| Crystal | System | Functional | Remark | Gain in potential energy (at 199.25 fs) [eV] | Gain in potential energy (at 249.91 fs) [eV] | Gain in potential energy (at 318.91 fs) [eV] | Gain in potential energy (at 383.41 fs) [eV] | Gain in potential energy (at 449.41 fs) [eV] | Gain in potential energy (at 528.91 fs) [eV] |
|---|---|---|---|---|---|---|---|---|---|
| hydroxylated monoclinic HfO₂ (001) surface with a bridging-OH density of 7.6 nm⁻² | recoil ejection of Hf from the surface, PKA: Hf with 6 Hf–O bonds to the surface, depth from topmost atom: 1.70 Å, E_PKA = 12.63 eV, direction: outward normal, cell: 1.06 nm², temperature: 0 K, one trajectory | r²SCAN molecular dynamics | may be off, as the trajectory didn't conserve energy well | 9.03 | 9.23 | 10.05 | 9.80 | 10.31 | 10.26 |